Calculated properties

Measurements on NiTi (P21/m) find a band gap of 0 eV (martensite, metallic, no gap). NiTi in P2_1/m, #11 was studied in r2SCAN, where its calculated band gap Eg equals 0.0 eV. Within LDA, Cs3RbSe2 in P-4m2, #115 is found to have a volume per atom of 44 Å³ per atom. CaRu3B2 in P6/mmm, #191 was studied in PBEsol, where its volume per atom equals 13 Å³ per atom. RbAgS in P4/nmm was studied in revTPSS (remark: doubtful), where its hole effective mass (harmonic mean over directions) equals 0.913 mₑ. HfZrSn2O8 in Immm was studied in r2SCAN, where its static dielectric constant ε0 equals 17. Within HSE06, Mg2Pd3Sb in P-3m1, #164 (+2.4% biaxial strain in the (0001) plane, other dimensions held) is found to have a lowest Γ-point phonon frequency excluding acoustic modes (imaginary reported as negative) of 59.92 cm-1. Within LDA, Ca2AuSb in Fm-3m, #225 (on the lattice of Ca2AuBi) is found to have a calculated band gap Eg of 0.2 eV. Within HSE06, CsK2TlCl4 in P2/m, #10 is found to have a ΔHf of -1.8 eV per atom. LaIrBiO6 in P312, #149 was studied in MACE-MPA-0 (machine-learned potential), where its volume per atom equals 15 Å³ per atom. sodium hafnate (Na2HfO3) in C2/c, #15 was studied in r2SCAN, where its static dielectric constant ε0 equals 7. Within r2SCAN, L12 Pd3Cu is found to have a volume per atom of 14 Å³ per atom. Within r2SCAN, thortveitite-type yttrium disilicate (remark: without LO-TO splitting) is found to have a highest optical phonon frequency at Γ of 1082 cm-1.